Simulation summary

Task: estimate the PBEsol + non-self-consistent spin-orbit coupling on rescaled r2SCAN geometries result for a freestanding 0.61 nm (110) film of AlMo3 (Pm-3n, #223) (7 atomic layers, Mo termination top and bottom, bulk-truncated d12(Mo–Al) = 0.87 Å) (remark: functionals differ widely on its moments).
Answer: density of states at the Fermi level 1.31 states/(eV atom)

Q: What does r2SCAN ΔSCF on r2SCAN+rVV10 geometries give for an N atom (in C8H21N2Si; bonded to 2 C and Si) of reacted SiH2(NEt2)2 (split into C8H21N2Si (on Cu and O) and H (on Cu)) on bare Cu2O(111) (coverage 0.81 per nm²) (remark: not checked against measurements; another termination may be more stable; the surface is metastable, as it has a lower form; includes a rearrangement of the slab; other products may be lower)?
A: The core-level N 1s binding-energy shift (relative to N bonded to 2 C and Si in gaseous SiH2(NEt2)2) is 0.38 eV, the initial-state part of the N 1s shift (relative to N bonded to 2 C and Si in gaseous SiH2(NEt2)2) is 1.66 eV and the final-state (screening) part of the N 1s shift (relative to N bonded to 2 C and Si in gaseous SiH2(NEt2)2) is -1.28 eV.

Q: What does r2SCAN+rVV10 give for a shorted capacitor of wurtzite Al0.67Sc0.33N (0001) between Ti-ended TiN(111) electrodes (8 cation planes thick, ordered alloy with zigzag chains of the rarer cation, rock-salt TiN strained to fit the film, abrupt single-domain model, with 1/3 N removed and 1/3 O added for each outermost cation at its top interface, polarized away from the top interface, planes counted from the interface that the polarization points away from) (remark: not checked against measurements; the electrode is strained by up to 5.6%)?
A: The out-of-plane polar cation-anion offset in cation plane 8 is 0.57 Å.

Q: What does HSE06 + one-dimensional multiphonon theory give for a pair made of a substitutional gallium atom and a substitutional indium atom (Ga_Ge–In_Ge) in diamond-cubic Ge (total magnetization (μB): 0 for q = 0, 1 for q = -1) (remark: the pair isn't bound at some charges; from an extrapolated curve; near or past the s-wave limit, so it only shows fast capture; such values missed their lab check badly, and real capture can be far faster)?
A: The direct multiphonon capture cross-section at 300 K (hole capture at charge -1) is 2.6e-13 cm², the direct multiphonon capture cross-section at 150 K (hole capture at charge -1) is 4.9e-13 cm², the direct multiphonon capture cross-section at 450 K (hole capture at charge -1) is 1.6e-13 cm², the direct multiphonon capture coefficient at 300 K (hole capture at charge -1) is 4.8e-06 cm³/s and the activation energy of the capture cross-section near 300 K (hole capture at charge -1) is -0.03 eV.

Task: estimate the RPBE on r2SCAN geometries result for one impact of a neutral 50 eV Kr atom on Si0.5Ge0.5(100)-(2×1), with one Cl on each dimer atom (incident along the normal, on a line that passes 0.53 Å from Cl 2.0 Å above the top and 1.22 Å from Ge at the top, slab at 0 K) (remark: not checked against measurements; the slab is thin for this impact; a longer run might end differently; one trajectory, not a mean).
Answer: lasting energy change (of the relaxed slab and whatever left it, at rest, over the untouched slab and the free projectile) 4.90 eV

Task: estimate the rev-vdW-DF2 result for an ordered monolayer of the thiol C18H38S (R-SH → RS* + ½ H2, R = octadecyl) on bare WC(0001), ending in W (4.55 × 10¹⁴ molecules/cm², 1 per cell) (remark: this kind of calculation missed its lab check; such changes were mostly too negative).
Answer: change in work function on coating -2.27 eV

Task: estimate the r²SCAN result for an iridium-for-hafnium substitution (Ir_Hf) in t-HfO2 (remark: this charge state isn't settled).
Answer: Bader charge of the Ir atom (defect charge +7) 2.51 e, Bader charge of the Ir atom (defect charge +6) 2.37 e, Bader charge of the Ir atom (defect charge +2) 2.35 e, Bader charge of the Ir atom (defect charge +1) 2.10 e, Bader charge of the Ir atom (defect charge 0) 1.82 e and Bader charge of the Ir atom (defect charge -1) 1.43 e

Task: estimate the rev-vdW-DF2 result for AlHCp adsorbed on Al/Ru-terminated RuAl(110) (remark: this method missed its lab check; an adsorbate's ring lies on the surface, and has nearly left its metal; some starts fell apart, so it may be short-lived).
Answer: formation energy (against Al(s), CH4(g) and H2(g)) 2.99 eV